Simulation summary

We ran LDA on a neutral Sb-site vacancy (VSb) (site 1 of 2) in rhombohedral In₇PAs₄Sb₂ [R3m] (42-atom cell, μi = μi(pure element)) (remark: doubtful: it includes the strain energy of another functional's geometry) and found that its E_form is 1.86 eV.
When Co2NiGa3 [P4/mmm] is calculated with HSE06, the mean density of states in a window of roughly ±0.2 eV centred on EF is 0.179 states/eV per atom.
When an isolated sheet of rhombohedral ZrSe₂ [R3̄m] (3-layer stack) is calculated with TASK (remark: doubtful), the electron band mass is 0.41 mₑ.
When a neutral Sr-site vacancy (VSr) in tetragonal Sr₂RuRhGe₂ [P4̄m2] (24 atoms per supercell) is calculated with r²SCAN, the average nearest-neighbor outward relaxation at the defect site is -0.021 Å and the largest displacement of a host atom is 0.066 Å.